With HSE06, we obtain for the Ti_i defect in diamond cubic silicon (in its lowest form at each charge) a charge-state +2 relaxation volume, Fermi level pinned to the valence band edge of 10.9 Å3, a relaxation volume ΔV_rel of the +2 charge state, Fermi energy at the conduction band edge of 5.2 Å3, a slope of defect formation energy vs. (001) biaxial tensile strain, charge state +2, Fermi level at VBM of -84 meV/%, a minimum ∂E_form/∂ε over orientations, uniaxial tension along [110] with lateral relaxation, charge state +2, Fermi level at E_v of -41 meV/% and a maximum strain derivative of the defect formation energy over orientations, uniaxial tension along [110], charge state +2, Fermi level at the VBM of -37 meV/%.

With HSE06, we obtain for B on Si's site next to P on Si's site in beta-Si3N4 [P63/m] (in its lowest form at each charge) (remark: not checked against measurements) a relaxation volume ΔV_rel of the 0 charge state of -10.4 Å3, a formation energy sensitivity to equibiaxial tensile strain in the (001) plane for the defect with charge 0, ∂E_form/∂ε of 256 meV/%, a strain sensitivity of the defect formation energy under [100] uniaxial tensile stress, signed minimum over orientations (q = 0) of 67 meV/% and a maximum ∂E_form/∂ε over orientations, uniaxial tension along [100] with lateral relaxation, charge state 0 of 84 meV/%.